First-principles data

compound	system	theory	remark	log10 of the reaction probability per collision from the gas (300 °C, if the layer doesn't block it)
H2O2* → 2 OH* on O-precovered Mo(110) (10.7 O/nm²)	1.12 nm² surface supercell	harmonic transition-state theory on rev-vdW-DF2	this method missed its lab check on clean surfaces' barriers; the layer has a lower arrangement that the search missed; any barrier to entering the layer is left out; no saddle, as the path falls straight to the products	0.0
(CH3)2NNH2* → CH3N(CH2)NH2* + H* on Ru(0001) already carrying 9.8 × 10¹⁴ O adatoms/cm²	1.02 nm² surface supercell	harmonic transition-state theory on optB88-vdW//rev-vdW-DF2	the same calculation in rev-vdW-DF2 missed its lab check on clean surfaces' barriers; any barrier to entering the layer is left out; may be too fast, as any rise to the separated fragments isn't counted	0.0
reaction HCOOH* → HCO* + OH* on Rh(211) precovered with 1.7 hfac per nm²	1.78 nm² cell, hfac: hexafluoroacetylacetonate	harmonic transition-state theory on optB88-vdW//rev-vdW-DF2	the same calculation in rev-vdW-DF2 missed its lab check on clean surfaces' barriers; the layer has a lower arrangement that the search missed; the search may have missed a lower arrangement of the layer; any barrier to entering the layer is left out	-0.6